Formula & Symmetry & Method & Average Mg Bader charge [e] & Average Pd Bader charge [e] & Average Zn Bader charge [e] & Average Ge Bader charge [e] \\
\hline
Zn$_2$Pd$_4$MgGe & P4/mmm & DFT-r2SCAN & 1.61 & -0.69 & 0.41 & 0.33 \\